First-principles data

a-InGaZnO₄ (low density, 5.53 g/cc), Ga atom (with a share of the trapped electrons; neighbours O at 1.88, 1.91 and 1.93 Å; nearest metal In at 2.62 Å; 3.0 Å from the defect) at interstitial H (charge -1; as a hydroxyl; nearest metals Ga at 2.6 Å, Ga at 2.7 Å, Zn at 2.8 Å, In at 2.9 Å and In at 3.0 Å)
functional: HSE06 ΔSCF on r²SCAN geometries
remark: not checked against measurements; a learned potential made the glass; metals trap two of the electrons, and in HSE06 such forms are almost never as stable as charge +1; includes a lasting rearrangement of the glass; without the cell's charged background, about 0.2 eV higher per unit of positive charge
core-level Ga 2p binding-energy shift (relative to its element's mean in the defect-free film): -0.34 eV